Calculations on an antiparallel bilayer of CdBr2 on InSe in AbbA AcB stacking (sites lettered from the bottom, anions in capitals, strained to a common lattice) with r2SCAN+rVV10 (remark: not checked against measurements) yield an energy relative to AbbA BaC stacking of 71.53 meV per unit cell, an interlayer spacing between the facing atomic planes of 3.877 Å and an electrostatic potential step (vacuum above minus below) of 21.1 mV.
With LDA, we obtain for the PtS2 (top)/GaS (bottom) bilayer with antiparallel alignment and AbbA CbA stacking (sites lettered from the bottom, anions in capitals, strained to a common lattice) (remark: not checked against measurements) an energy relative to AbbA BaC stacking of -11.25 meV per unit cell, an interlayer spacing between the facing atomic planes of 2.727 Å, an electrostatic potential step (vacuum above minus below) of -277.4 mV, an interlayer shear mode of rigid layers of 23.7 cm-1 and an interlayer breathing mode of rigid layers of 27.6 cm-1.